crystal, case, method, remark, result
non-crystalline SiO₂ carrying 4.1 OH per nm² of surface, "F atom (in F4W; bonded to W; one of 4 alike) of the adsorbed product of the step O-H* + O-WF5* → (O)2WF4* + HF (earlier: WF6 binds at O-H and loses F as HF), coverage 0.69 per nm²", HSE06 ΔSCF on r2SCAN+rVV10 geometries, "not checked against measurements; one small patch, and a learned potential made the glass; the surface is metastable, as it has a lower form; the product may have lower forms", chemical shift ΔE_b of the fluorine 1s binding energy relative to fluorine bonded to tungsten in WF₆ vapour -1.91 eV
bare (0001) surface of α-Al₂O₃, "F atom (bonded to B; one of 2 alike) of intact adsorbed BF3, coverage 0.73 per nm²", HSE06 ΔSCF on r2SCAN+rVV10 geometries, "not checked against measurements; partly dissociated, with a bond stretched by over 18%", chemical shift ΔE_b of the fluorine 1s binding energy relative to fluorine bonded to boron in BF₃ vapour -3.52 eV